Calculated properties

A Ru atom (bonded to 4 C, and to 2 Ru and 2 Al of the surface) of intact adsorbed (benzene)(1,3-cyclohexadiene)ruthenium on bare, unpassivated (110) RuAl (adsorbate coverage of 1.00 per nm²) was studied in r²SCAN ΔSCF on r²SCAN+rVV10 geometries (remark: its lab check passed, but had no case like this; partly dissociated, with a bond stretched by over 18%; at best metastable, as a reacted form is lower; less sure for a transition metal in a compound), where its core-level Ru 3d5/2 binding-energy shift (relative to the substrate's own line) equals 0.78 eV, its initial-state part of the Ru 3d5/2 shift (relative to the substrate's own line) equals 0.82 eV and its final-state (screening) part of the Ru 3d5/2 shift (relative to the substrate's own line) equals -0.04 eV.